4H-SiC [P63mc], Mg on Si's site next to interstitial F, 4H polytype, charge -1, on the Si site with 4 C at 1.88 to 1.89 Å by DFT (r2SCAN) => average Bader charge of 2 C atoms 2.2 Å from the defect center -2.74 e, net Bader charge of one carbon atom located 2.3 Å from the center of the defect, for the lower-valued of 2 kinds of site there -2.76 e, Bader charge of one C atom 2.3 Å from the defect center (higher value of the 2 types at that distance) -1.50 e, Bader effective charge of an individual Si atom at a distance of 2.9 Å from the defect center 2.75 e, average Bader charge of 3 Si atoms 3.1 Å from the defect center 2.75 e, Bader effective charge of an individual C atom at a distance of 3.2 Å from the defect center -2.74 e
Al/Cu-terminated θ-CuAl2(101) slab with adsorbed N(CH3)2, slab cell with a surface area of 1.41 nm² by r2SCAN+rVV10//rev-vdW-DF2 (remark: not checked against measurements; the surface itself rearranges; may be far too high, as forms that rebuild the surface were set aside) => ΔEf per adsorbate at θ = 6.4 nm⁻² (ref. CH4(g), NH3(g), H2(g)) 1.93 eV
HfSiO4 [I41/amd], interstitial Au, in the growth that favours it most, with chemical potentials relative to the elements of 0 eV for Au by r2SCAN with HSE06 band edges (remark: a lower state may be missing; not checked against measurements) => energy of formation for net charge +2 with the electron chemical potential at the VBM 1.85 eV, energy of formation for net charge +1 with the electron chemical potential at the VBM 3.54 eV, energy of formation for net charge 0 with the electron chemical potential at the VBM 8.24 eV, energy of formation for net charge -1 with the electron chemical potential at the VBM 12.26 eV, E_form (EF at midgap) 7.16 eV
amorphous Nb2O5 network, reaction Nb-O + HF → Nb-F + H-O of one molecule with one Nb-O bond, representative scissile bond of 1.83 Å, attacked Nb center 5-fold coordinated by O, departing O 2-fold by Nb with a bond angle of 136° by r2SCAN on r2SCAN+rVV10 geometries (remark: not checked against measurements; a learned potential made the glass; the search is unsure in glasses with a metal) => E(pre-reaction complex) − E(empty glass) − E(free molecule) -0.42 eV